crystal; symmetry; system; method; remark; result
4H-silicon carbide; -; complex of a Si-on-C antisite defect and an Al-for-Si substitution, most stable configuration of each charge state; DD-r2SCAN; not checked against measurements; "minimum principal component of the elastic dipole tensor for q = 0 (positive = expansive) 13.9 eV; P2 (q = 0), elastic dipole tensor eigenvalue with P1 ≤ P2 ≤ P3 (positive for expansion) 30.6 eV; P1 in the 0 charge state (elastic dipole principal values ordered P1 ≥ P2 ≥ P3, positive for dilatation of the crystal) 30.6 eV"
amorphous Al2O3 (7.2 F nm⁻²); -; ligand transfer F* + GaCl3 → Cl* + GaFCl2, which hands Cl to a top Al atom (originally bonded to 2 O and 2 F), cell area 1.11 nm²; r2SCAN+rVV10; "one patch of a glass that a learned potential made; the surface is metastable, as it has a lower form"; "Cl-Al separation at the saddle point (bond formed in the reaction) 2.15 Å; Ga-F separation at the saddle point (bond formed in the reaction) 1.80 Å; Ga-Cl separation at the saddle point (bond broken in the reaction) 3.38 Å; F-Al separation at the saddle point (bond broken in the reaction) 1.91 Å; lower bound on ν‡, the imaginary frequency at the saddle point 51 cm^-1"
germanium-I; -; O_i diffusion, path: the lowest for long-range travel, charge 0; DFT-HSE06; the same calculation in r2SCAN missed its lab check; "ΔVm (> 0 if the migration barrier rises under compression) -2.8 Å3; strain derivative of the migration barrier for biaxial strain in the (001) plane (tensile positive), minimum over orientations -26 meV/%; strain derivative of the migration barrier for biaxial strain in the (001) plane (tensile positive), maximum over orientations 102 meV/%; (∂Em/∂ε)_min over orientations, uniaxial stress along [110], tension positive -48 meV/%; upper limit over orientations of the slope of hopping barrier versus tensile strain, uniaxial loading along [110] 94 meV/%"
reaction Rh(MeCp)(chd)* → Rh(cyclo[C(CH2)CHCHCHCH])(chd)* + H* on Rh(211) precovered with 7.9 O per nm²; -; 1.78 nm² cell, chd: 1,3-cyclohexadiene; rev-vdW-DF2; "this method missed its lab check on clean surfaces' barriers; the layer rearranges into a higher form than its reference, and a lower one may exist; an adsorbate's ring lies on the surface, and has nearly left its metal"; reaction barrier measured from the adsorbed reactant 0.59 eV
distorted cubic TaN(100) without adsorbates; -; C atom (bonded to 2 H and 2 C) of intact adsorbed EtCOOH, adsorption density 0.65 nm⁻²; r2SCAN ΔSCF on r2SCAN+rVV10 geometries; "its lab check passed, but had no case like this; the thin slab distorts; the surface is metastable, as it has a lower form; the slab is probably too thin, so it may be 0.4 eV off; at best metastable, as a reacted form is lower; the hole is probably overscreened in this small cell"; EB(C 1s) (EF = 0, calibrated to one experimental line) 286.13 eV
cerium-doped ZrO2 in the polar Pca2_1 phase, Ce on 6.25% of cation sites; -; (001) epitaxial film, biaxial strain of +3%, alloy modelled by one Zr30Ce2O64 SQS, spatially uniform switching by oxygen transit through the metal planes, via Pbcm; HSE06 on r2SCAN+rVV10 geometries; -; calculated energy band gap (at the transition state) 3.34 eV
oxygen vacancy near the a-SiO2/β-Ga2O3(-201) interface; -; 1.7 Å from interface 1 on the β-Ga2O3 side, 3-fold Ga-coordinated site; DFT-r2SCAN; "one site in one model; a metastable level in HSE06; a nearby site is lower; a lower state of another sort isn't counted; not converged with the cell's size; the same calculation in HSE06 missed its lab check"; charge transition level (CTL) +2/+1 with the β-Ga2O3 VBM set to zero 2.22 eV
amorphous gallium zinc oxide with an atomic Ga:Zn ratio of 1:1; -; O atom (neighbours Zn at 1.90 Å (which has 5 O), Zn at 1.94 Å (4 O), Zn at 1.95 Å (4 O)), quenched, defect-free, sample ID 5, 1 eV broadening applied, energy calibrant: measured ZnO peak; LAK with a full core hole on r2SCAN geometries; "not checked against measurements; a learned potential made the glass"; "O K-edge XANES peak height (absolute cross section, peak 1 of 4) 1.04 Mb; O K-edge XAS intensity at the top of peak 2 of 4 (as a cross section) 0.65 Mb; absolute height of the 3rd of 4 oxygen K-edge absorption peaks 0.47 Mb; peak absorption cross section σ_peak at the oxygen K edge (4th peak out of 4) 0.42 Mb"
the reaction Rh(CH2CHCH2)(CO)2* → Rh(CH2CHCH2)(CO)* + CO* on Al/Rh-terminated RhAl(110) precovered with 7.9 H per nm²; -; 1.01 nm² cell; optB88-vdW//rev-vdW-DF2; the same calculation in rev-vdW-DF2 missed its lab check on clean surfaces' barriers; "reaction barrier measured from the adsorbed reactant 0.41 eV; ETS − E(gas-phase reactant) -1.82 eV; change in transition-state energy from the clean surface, with both energies relative to the gas 0.81 eV"
cubic indium phosphide; F-43m; complex of a S-for-P substitution and a Cd-for-In substitution, most stable configuration of each charge state; DD-r2SCAN; -; "defect relaxation volume for q = 0 0.5 Å3; slope of the defect formation energy versus biaxial strain in the (001) plane (tensile positive) for charge state 0 -2 meV/%; dE_f/dε for uniaxial stress ∥ [110] (ε > 0 in tension, q = 0, min. over orientations) -2 meV/%; rate of change of the formation energy with uniaxial-stress tensile strain along [110], q = 0, highest value over orientations 0 meV/%"
bare Ru(0001); -; band of the umbrella of CH3 bonded to three Ru (one mode per cell) at the reacting site after the step OMe* → O* + CH3* (earlier: OMe is adsorbed alone), 1.0 nm² cell; rev-vdW-DF2; "not checked against measurements; the product may have lower forms"; out-of-plane IR intensity per cell 19 km/mol
amorphous Al3O3N; -; reaction Al-N + NH3 → Al-NH2 + H-N of one molecule with one Al-N bond, at one 1.91 Å bond picked as typical, with the attacked Al bonded to 1 O and 3 N, and the leaving N to 4 Al at angles of 87°, 113° and 114° to the bond, in the product; r2SCAN+rVV10; "a learned potential made the glass; other bonds change too; the attacked bond doesn't fully break"; "Bader charge on the attacked Al atom 2.44 e; Bader charge on the leaving N atom -2.14 e; atoms-in-molecules (AIM) net charge of the molecule's nitrogen -1.69 e; QTAIM charge of the transferred H atom 0.48 e"
reaction Si3H8* → SiH3SiH2SiH2* + H* on Si-terminated C54-TiSi2(111) precovered with 3.9 (Cp) per nm²; -; A = 1.82 nm²; optB88-vdW//rev-vdW-DF2; "the same calculation in rev-vdW-DF2 missed its lab check on clean surfaces' barriers; it may split as it lands; the layer has a lower arrangement that the search missed; the barrier may be too high, as the path starts above the reactants' lowest state; the barrier may be too low, as DFT didn't follow the whole path"; reaction barrier measured from the adsorbed reactant 1.79 eV
fluorosilicate glass (SiOF) with 7% F (modelled as Si36F8O68); -; reaction Si-O + HBr → Si-Br + H-O of one molecule with one Si-O bond, at one 1.62 Å bond picked as typical, with the attacked Si bonded to 4 O, and the leaving O to 2 Si at an angle of 142° to the bond, before the molecule comes; r2SCAN+rVV10; the glass is a bond-switching model; "Bader charge on the attacked Si atom 3.28 e; Bader charge on the leaving O atom -1.63 e"
hydroxylated monoclinic HfO2(-111), with 2.3 terminal OH and 2.3 bridging OH per nm²; -; "I atom (in I3Si; bonded to Si, and to Hf of the surface) of reacted SiI4 (split into I3Si (on Hf and O) and I (on Hf)), coverage 0.76 per nm²"; r2SCAN ΔSCF on r2SCAN+rVV10 geometries; "not checked against measurements; other products may be lower"; "I 3d5/2 binding energy shift relative to I bonded to Si in gas-phase SiI4 -0.85 eV; ΔBE_initial(I 3d5/2) vs. I bonded to Si in SiI4(g) 0.19 eV; final-state relaxation contribution to the I 3d5/2 chemical shift from iodine bonded to silicon in the free SiI4 molecule -1.04 eV"
SiH3OCH(CH3)2 adsorbed on Si/Ti-terminated Ti5Si3(0001); -; -; rev-vdW-DF2; the program warned about an electronic state; "d_min(O–Ti), adsorbate O to surface Ti 2.08 Å; d_min(Si–Ti), adsorbate Si to surface Ti 2.57 Å; d_min(H–Ti), adsorbate H to surface Ti 1.84 Å; C–C bond distance in the adsorbate 1.52 Å; C–O bond length in the adsorbate 1.47 Å; O–Si bond length in the adsorbate 1.75 Å"
O vacancy with added H and F near the interface of orthorhombic Hf0.5Zr0.5O2(100) on amorphous SiO2; -; 0.7 Å from interface 1, on the orthorhombic Hf0.5Zr0.5O2 side; DFT-HSE06; "one site in one model; this method missed its lab check"; Fermi contact coupling of 91Zr at the atom carrying the most spin, charge state -1 -1.5 MHz
TiN(001)/a-ZrO2/TiN(001) stack with 5.2 extra O atoms per nm²; -; "added F atom (bonded to 1 Ti at 2.10 Å and 2 Zr at 2.24 to 2.29 Å; 1.9 Å into the amorphous ZrO2 from the electrode's outer plane) at F on O's site (1.9 Å into the amorphous ZrO2 from the electrode's outer plane) in a stack"; DFT-r2SCAN; one small model of the interface; "topological (Bader) charge of F in the ground state -0.80 e; core-hole-induced increase in on-site electron occupation for bands within about 1 eV of EF 0.00"
N diffusion along the coincidence interface of Ir(111) with two sheets of graphene; -; 13:16 surface unit cell match, twist angle 13.9°, graphene strain -0.5% and -0.5%; r2SCAN+rVV10; "the same calculation in r2SCAN missed its lab check; an idealized interface"; segregation energy referenced to the solute's lowest-energy site in bulk Ir (negative values favor segregation) -3.03 eV
gas-phase dissociation ScEt2(NH2)⁺ → ScEt2⁺ (rearranged) + NH2; -; -; ωB97M-V//ωB97X-D3(BJ); not checked against measurements; dissociation energy at 0 K 2.44 eV
intermetallic Ru2Al3; I4/mmm; suspended 0.63 nm diameter [100]-oriented nanowire, modeled as a periodic Al4Ru3 cell of 7 atoms; PBEsol on rescaled r2SCAN geometries; this method missed its lab check on elements' work functions; electron work function 3.93 eV
a Ga vacancy near the interface of SiO2 on GaN(1-100); -; 1.5 Å into the GaN from interface 2, at a site bonded to 4 N; DFT-HSE06; "one site in one model; the defect moves or rebonds away from this site"; "net spin polarization N↑ − N↓ in charge state +4 1 Bohr magnetons; minimum nitrogen–nitrogen separation across the vacancy in the +4 charge state 1.10 Å; largest atomic Hirshfeld spin population, on N, charge state +4 0.73 Bohr magnetons"
o-ZrO2 (Pca2_1) anion-codoped with N (1.56% of the anion sites) and H (1.56% of the anion sites); -; zero stress, Zr32O62NH supercell, homogeneous switching with the polar and spacer layers exchanging roles; r2SCAN+rVV10; -; "mean distance moved by the anions relative to the cations 0.572 Å; effective charge per anion over the polarization reversal path -1.97 e"
amorphous indium zinc oxide with an atomic In:Zn ratio of 2:1; -; "O atom (bonded to 2 In and 2 Zn; 3.82 Å from the defect) at interstitial H (charge +1; as a hydroxyl; nearest metals Zn at 2.4 Å, Zn at 2.5 Å, Zn at 2.5 Å, In at 2.8 Å and Zn at 2.9 Å)"; LAK on r2SCAN geometries; "such values missed their lab check; a learned potential made the glass"; ¹⁷O C_Q 1.19 MHz